DFT results

| formula | symmetry | system | functional | Bader charge of the Cl atom in charge state +2 [e] | Bader charge of the Cl atom in charge state 0 [e] |
|---|---|---|---|---|---|
| Al8 As7 Sb1 | F-43m | Cl_As, ordered alloy, 24g site, 4 Al neighbours at a mean 2.47 Å | r2SCAN | -0.92 | -0.95 |